Calculations on BaGa3Cd (I4mm) with DFT (PBEsol) yield a volume of 23.3 Å³/atom.
Calculations on HgMg2Se2Te2Zn (Pmm2, #25) with DFT (LDA) yield a mean electron mass of 0.10 m_e.